Computed values

K₂PdF₄ (potassium palladium fluoride) (#12) by BSE on r2SCAN -> fluorine K-edge XANES linear dichroic signal 2.02 Mb, BSE core-exciton binding energy of the first F K-edge peak 4.3 eV
CsMgPdF₅ (cesium magnesium palladium fluoride) (#74) by BSE on r2SCAN -> fluorine K-edge XANES linear dichroic signal 1.90 Mb, BSE core-exciton binding energy of the first F K-edge peak 3.8 eV
matlockite-type BaClF (#129) by BSE on r2SCAN -> fluorine K-edge XANES linear dichroic signal 1.28 Mb, BSE core-exciton binding energy of the first F K-edge peak 0.2 eV
Cs₂AgGaF₆ (cesium silver gallium fluoride) (#166) by BSE on r2SCAN -> fluorine K-edge XANES linear dichroic signal 1.10 Mb, BSE core-exciton binding energy of the first F K-edge peak 0.5 eV
RaMgF₄ (radium magnesium fluoride) (#63) by BSE on r2SCAN -> fluorine K-edge XANES linear dichroic signal 1.42 Mb, BSE core-exciton binding energy of the first F K-edge peak 0.7 eV